Calculated properties

Formula & Symmetry & Functional & Remark & Mixing energy relative to NbLi and TiLi in the Pm$\bar{3}$m structure [meV/atom] \\
\hline
TiNb$_3$Li$_4$ & #229 & SevenNet-0 (machine-learned potential) & doubtful: the cell and its end members may not have kept one structure & 6.086 \\